First-principles data

formula	case	method	remark	result
dried amorphous SiO2, with strained, exposed Si and 1.4 free OH per nm²	O atom (bonded to H and C, and to Si of the surface) of intact adsorbed BuOH, coverage 0.69 per nm²	r2SCAN+rVV10	one small patch, and a learned potential made the glass; the surface is metastable, as it has a lower form	interatomic distance between bonded O and H atoms 0.97 Å; interatomic distance between bonded O and C atoms 1.49 Å; r(O_ads–Si_surf) 1.82 Å; vertical position with respect to the top non-H surface atom prior to adsorption 0.1 Å
F–Si(100)(2×1) with one Si–F bond per dimer atom	O atom (in C2H4O2; bonded to H and C) of reacted acetic acid (inserted into a surface Si-Si bond), coverage 0.85 per nm²	r2SCAN+rVV10	other products may be lower	interatomic distance between bonded O and H atoms 0.97 Å; interatomic distance between bonded O and C atoms 1.41 Å; vertical position with respect to the top non-H surface atom prior to adsorption 0.1 Å
fluorinated m-HfO<sub>2</sub>(-111) at a coverage of 18.3 F atoms nm⁻²	O atom (bonded to H and C; donating an H bond to F) of intact adsorbed HCOOH, coverage 0.76 per nm²	r2SCAN+rVV10	the surface is metastable, as it has a lower form; a bond of the surface opens	interatomic distance between bonded O and H atoms 1.00 Å; interatomic distance between bonded O and C atoms 1.29 Å; H···F hydrogen-bond length (as donor) 1.57 Å; vertical position with respect to the top non-H surface atom prior to adsorption 1.5 Å
hydroxylated alpha-phase Al<sub>2</sub>O<sub>3</sub> (0001) with 15.3 × 10¹⁴ bridging OH groups per cm²	surface O atom (bonded to H and Al, and to Si of the adsorbate; donating an H bond to O; 0.3 Å above the adsorbate-free surface's top heavy atom) beside intact adsorbed SiF4, coverage 0.73 per nm²	r2SCAN+rVV10	a bond of the surface opens	interatomic distance between bonded O and H atoms 1.01 Å; interatomic distance between bonded O and Al atoms 1.98 Å; r(O_surf–Si_ads) 1.72 Å; H···O hydrogen-bond length (as donor) 1.69 Å